Simulation summary

Na2V3O6F5 (space group Cc, monoclinic) / r²SCAN / ρ: 3.34 g/cc / E_hull (compound itself excluded from the hull): 46 meV atom⁻¹ / cohesive energy per atom: 5.09 eV per atom
Sr4SiAs4 (space group I-42m, tetragonal) / r2SCAN+rVV10 / ρ: 4.39 g/cc / E_hull (compound itself excluded from the hull): 50 meV atom⁻¹ / cohesive energy per atom: 3.95 eV per atom
NiPtBe2 (space group Fm-3m, cubic) / r²SCAN / ρ: 11.21 g/cc / E_hull (compound itself excluded from the hull): -31 meV atom⁻¹ / cohesive energy per atom: 5.13 eV per atom / Fermi-level density of states: 0.36 per eV per atom
Ba3O2Te (space group I4/mmm) / r²SCAN / ρ: 5.45 g/cc / E_hull (compound itself excluded from the hull): 30 meV atom⁻¹ / cohesive energy per atom: 4.88 eV per atom
Li2SrMg2Si2 (space group R-3m) / r²SCAN / ρ: 2.32 g/cc / E_hull (compound itself excluded from the hull): -6 meV atom⁻¹ / cohesive energy per atom: 2.90 eV per atom / Fermi-level density of states: 0.02 per eV per atom
K2UGeO6 (space group P42/m) / r2SCAN+rVV10 / ρ: 5.04 g/cc / E_hull (compound itself excluded from the hull): -9 meV atom⁻¹ / cohesive energy per atom: 5.50 eV per atom
NaLiSiS3 (space group Cc, monoclinic) / r²SCAN / ρ: 1.97 g/cc / cohesive energy per atom: 3.88 eV per atom
K2ZnTiSe4 (space group C222) / r2SCAN+rVV10 / ρ: 4.00 g/cc / E_hull (compound itself excluded from the hull): 53 meV atom⁻¹ / cohesive energy per atom: 3.65 eV per atom
PbNb2CCl2 (space group P-3m1, trigonal) / GGA-PBEsol / ρ: 6.75 g/cc / Fermi-level density of states: 0.36 per eV per atom
CdIn2Te4 (space group I-42m) / r2SCAN+rVV10 / ρ: 5.76 g/cc / E_hull (compound itself excluded from the hull): -16 meV atom⁻¹ / cohesive energy per atom: 2.85 eV per atom; vs measured: CdIn2Te4 (defect chalcopyrite, I-4): density = 5.9 g/cm³
FrUTaO6 (space group P2/c, monoclinic) / r²SCAN / ρ: 7.73 g/cc / E_hull (compound itself excluded from the hull): -37 meV atom⁻¹
Th2AgSb3 (space group P-4m2) / GGA-PBEsol / ρ: 9.41 g/cc / Fermi-level density of states: 0.52 per eV per atom
Cs3PdF5 (space group P4/mmm) / r2SCAN+rVV10 / ρ: 4.52 g/cc / E_hull (compound itself excluded from the hull): 97 meV atom⁻¹ / cohesive energy per atom: 3.68 eV per atom
NaLaGeSe4 (space group P21, monoclinic) / r²SCAN / ρ: 4.44 g/cc / E_hull (compound itself excluded from the hull): 22 meV atom⁻¹ / cohesive energy per atom: 4.02 eV per atom
WOI4 (space group I4/m) / r2SCAN+D4 / ρ: 6.21 g/cc / Fermi-level density of states: 0.11 per eV per atom
LiCa3SiCl3 (space group Pm-3m, cubic) / r2SCAN+rVV10 / ρ: 2.25 g/cc / E_hull (compound itself excluded from the hull): 68 meV atom⁻¹ / cohesive energy per atom: 3.85 eV per atom
CsCd4As3 (space group P4/mmm, tetragonal) / r²SCAN / ρ: 5.96 g/cc / E_hull (compound itself excluded from the hull): -14 meV atom⁻¹ / cohesive energy per atom: 2.06 eV per atom
Li2LaPd (space group Cmcm, orthorhombic) / r²SCAN / ρ: 4.87 g/cc / E_hull (compound itself excluded from the hull): 83 meV atom⁻¹ / cohesive energy per atom: 3.14 eV per atom / Fermi-level density of states: 0.73 per eV per atom
KSi4(SeH)3Se7 (space group P-1, triclinic) / r2SCAN+rVV10 / ρ: 3.44 g/cc / E_hull (compound itself excluded from the hull): 21 meV atom⁻¹
Na4MgGe (space group P4/nmm, tetragonal) / r²SCAN / ρ: 1.66 g/cc / E_hull (compound itself excluded from the hull): 54 meV atom⁻¹ / Fermi-level density of states: 0.40 per eV per atom
Na2TiTaS4 (space group P2/m, monoclinic) / r²SCAN / ρ: 4.60 g/cc / E_hull (compound itself excluded from the hull): 88 meV atom⁻¹ / cohesive energy per atom: 4.72 eV per atom / Fermi-level density of states: 0.30 per eV per atom
Ca5Sb2As6 (space group C2/m, monoclinic) / r²SCAN / ρ: 4.21 g/cc / cohesive energy per atom: 3.49 eV per atom
γ-Ag3SI / r2SCAN+rVV10 / ρ: 6.97 g/cc / E_hull (compound itself excluded from the hull): 21 meV atom⁻¹ / cohesive energy per atom: 2.96 eV per atom; vs measured: Ag3SI (β, Pm-3m): density = 6.86 g/cm³ (single crystal, measured density)
PbLa2Mo4O16 (space group C2, monoclinic) / r²SCAN / ρ: 5.41 g/cc / E_hull (compound itself excluded from the hull): 7 meV atom⁻¹ / cohesive energy per atom: 5.95 eV per atom